With PBE, we obtain for CsKPb2Br6 in No. 38 (remark: doubtful: it includes the strain energy of another functional's geometry) an energy of mixing from CsPbBr3 and KPbBr3 in the Amm2 structure of 3.535 meV/atom.